DFT results

crystal  symmetry  case  theory  remark  substitution energy [eV]
ZrGe2N4  R3m  Al at the Ge position (3-fold site), on 1 of 8 sublattice sites  HSE  doubtful: it includes the strain energy of another functional's geometry  -0.66
SnGeTe2  C2  Sb at the Sn position (site 2 of 3), on 1 of 9 sublattice sites  revTPSS  doubtful: it includes the strain energy of another functional's geometry  0.88
Zr3PtPd2Zn3  P31m  In at the Pd position, on 1 of 6 sublattice sites  r²SCAN  -  1.15
K2CoS2  Ibam  Rb at the K position, on 1 of 12 sublattice sites  HSE  not the ground state  0.09
Cu2CdGeTe4  I-42m  Ag at the Cu position, on 1 of 8 sublattice sites  HSE  doubtful: it includes the strain energy of another functional's geometry  0.20
HfZrTi2Se8  -  As at the Se position (next to 2 Ti and 1 Zr) in a sheet, on 1 of 32 sublattice sites  r²SCAN  -  1.93
TiMoC  I41md  W at the Mo position, on 1 of 10 sublattice sites  MACE-MPA-0 (machine-learned potential)  -  0.13
Sr2Co2O5  Cm  Mn at the Co position (site 1 of 2), on 1 of 8 sublattice sites  HSE  doubtful: it includes the strain energy of another functional's geometry  -1.92
HgGa2Se3Te  P1  In at the Hg position, on 1 of 5 sublattice sites  WC  doubtful: it includes the strain energy of another functional's geometry  0.42
AgZn2GaSe4  Pm  S at the Se position (next to 1 Ga and 3 Zn), on 1 of 16 sublattice sites  DFT-LDA  doubtful: it includes the strain energy of another functional's geometry  -0.28
Zr2Pt3Se10  P-3m1  As at the Se position (site 4 of 5), on 1 of 30 sublattice sites  r2SCAN+D3(BJ)  -  1.82
B8 AlP  -  Sn at the P position, on 1 of 18 sublattice sites  mBEEF  doubtful: it includes the strain energy of another functional's geometry  2.48
Cr3Si-type Nb3Al  -  Co at the Nb position, on 1 of 24 sublattice sites  PET-OMat-S (machine-learned potential)  -  0.23
InGa2AlP4  I-4  Si at the P position, on 1 of 16 sublattice sites  SOGGA  doubtful  1.81
BaSiP2O8  C2/m  Sb at the P position, on 1 of 8 sublattice sites  PBEsol+D3(BJ)  doubtful: it includes the strain energy of another functional's geometry  5.63
PtPS  P213  Se at the S position, on 1 of 16 sublattice sites  GGA-PBEsol  -  0.32